Computed values

alpha-Al₂O₃ (R3̄c), oxygen-site fluorine next to aluminum-site calcium (F_O–Ca_Al), charge -1, spin 1/2, about C1 symmetry, nucleus: Al with 5 O at 1.81 to 2.04 Å, 2.72 Å from the atom with the most spin | r2SCAN on HSE06 geometries (remark: this charge is never the stable one) | ²⁷Al CQ: -4.81 MHz | net spin within the atom's Voronoi cell: 0.078 electrons
ferroelectric orthorhombic HfO₂, oxygen monovacancy next to hafnium-site silicon (V_O–Si_Hf), charge -3, spin 1/2, on the O site with 3 Hf at a mean 2.10 Å, about C1 symmetry, nucleus: O with 4 Hf at 2.14 to 2.23 Å, 3.47 Å from the atom with the most spin | r2SCAN on HSE06 geometries (remark: the electron may be partly the host's own) | ¹⁷O NQCC: 1.26 MHz | net spin within the atom's Voronoi cell: 0.061 electrons